Computed values

* scandium trialuminide (Al₃Sc) (Pm3̄m), Mn_{Sc} defect: DFT (PBEsol) local magnetic moment of the Mn defect atom along the cell's 2.85 μB
* Ta (Im-3m), Mn on Ta's site: RPBE (remark: it's magnetic in only some functionals) local magnetic moment of the Mn defect atom along the cell's 1.98 μB
* RuAl (Pm-3m), Mn on Ru's site: DFT (PBEsol) local magnetic moment of the Mn defect atom along the cell's 2.88 μB
* Cu (Fm-3m), Mn on Cu's site: DFT (PBEsol) local magnetic moment of the Mn defect atom along the cell's 3.46 μB
* cobalt disilicide (CoSi₂) (Fm3̄m), Mn_{Si} defect: DFT (PBEsol) (remark: it's magnetic in only some functionals) local magnetic moment of the Mn defect atom along the cell's 1.57 μB